At the PET-OMat-S (machine-learned potential) level, BaSi in Cmcm (remark: without LO-TO splitting) shows a top zone-centre optical mode of 334 cm^-1. At the DFT (PBEsol) level, CoPt2Ni in Pmmm (-4.5% biaxial strain in the (001) plane) shows a net magnetic moment μ of 0.8 μB per atom.